DFT results

Calculations on PbNi₇ [#225] with PBEsol+DMFT yield a max. long-lived d moment (PM state) of 0.320 μ_B, a maximum instantaneous local moment of a d shell of 1.049 μ_B and a quasiparticle mass renormalization of 2.151. Calculations on SrCaPt6In4 [P6/mmm] with PBEsol yield an atomic volume of 20.2 Å³/atom.